{"formula": "monoclinic Ba2Ni2Ge2N", "sg": "C2/m, no. 12", "xc": "r²SCAN", "interband contribution to ε2 at 3 eV": 7.7, "interband contribution to ε2 at 5 eV": 6.3}
{"formula": "Sc6RuZn5", "sg": "Cmmm", "xc": "r²SCAN", "interband contribution to ε2 at 3 eV": 12, "interband contribution to ε2 at 5 eV": 8.4}
{"formula": "tetragonal Hf3MnCo2", "sg": "P4/mmm, no. 123", "xc": "r²SCAN", "interband contribution to ε2 at 3 eV": 21, "interband contribution to ε2 at 5 eV": 11}
{"formula": "Ni5Pt2Cu", "sg": "I4/mmm", "xc": "r²SCAN", "interband contribution to ε2 at 3 eV": 11, "interband contribution to ε2 at 5 eV": 5.6}
{"formula": "trigonal SrMgIn2Ga2", "sg": "P-3m1, no. 164", "xc": "r²SCAN", "interband contribution to ε2 at 0.5 eV": 33, "interband contribution to ε2 at 0.75 eV": 29, "interband contribution to ε2 at 1 eV": 45, "interband contribution to ε2 at 1.25 eV": 29, "interband contribution to ε2 at 1.5 eV": 25, "interband contribution to ε2 at 2 eV": 26}
{"formula": "orthorhombic Ti2AgN", "sg": "Pmmn, no. 59", "xc": "r²SCAN", "interband contribution to ε2 at 0.5 eV": 57, "interband contribution to ε2 at 0.75 eV": 43, "interband contribution to ε2 at 1 eV": 39, "interband contribution to ε2 at 1.25 eV": 31, "interband contribution to ε2 at 1.5 eV": 31, "interband contribution to ε2 at 2 eV": 18}
{"formula": "tetragonal LaIr2SnP", "sg": "P4/nmm, no. 129", "xc": "r²SCAN", "interband contribution to ε2 at 3 eV": 15, "interband contribution to ε2 at 5 eV": 10}
{"formula": "tetragonal TiW2B2", "sg": "P4/mbm, no. 127", "xc": "r²SCAN", "interband contribution to ε2 at 3 eV": 15, "interband contribution to ε2 at 5 eV": 13}
{"formula": "tetragonal YFeBN", "sg": "P4/nmm, no. 129", "xc": "r²SCAN", "interband contribution to ε2 at 0.5 eV": 25, "interband contribution to ε2 at 0.75 eV": 11, "interband contribution to ε2 at 1 eV": 11, "interband contribution to ε2 at 1.25 eV": 19, "interband contribution to ε2 at 1.5 eV": 15, "interband contribution to ε2 at 2 eV": 11}
{"formula": "tetragonal MgAg2Al", "sg": "P4/mmm, no. 123", "xc": "r²SCAN", "interband contribution to ε2 at 3 eV": 12, "interband contribution to ε2 at 5 eV": 2.2}
{"formula": "tetragonal VCuGe2", "sg": "P4/nmm, no. 129", "xc": "r²SCAN", "interband contribution to ε2 at 0.5 eV": 29, "interband contribution to ε2 at 0.75 eV": 31, "interband contribution to ε2 at 1 eV": 24, "interband contribution to ε2 at 1.25 eV": 28, "interband contribution to ε2 at 1.5 eV": 36, "interband contribution to ε2 at 2 eV": 29}
{"formula": "cubic Mn5GaS8", "sg": "F-43m, no. 216", "xc": "r²SCAN", "interband contribution to ε2 at 3 eV": 7.8, "interband contribution to ε2 at 5 eV": 7.3}